Simulation summary

Within PBEsol, ferrous telluride (space group No. 216) (remark: not the ground state) is found to have a ΔH$_{f}$ of 0.43 eV atom⁻¹.

Within PBEsol, PbSi$_{3}$C$_{4}$ (space group No. 156) is found to have an atomic volume of 12.1 Å^3/atom.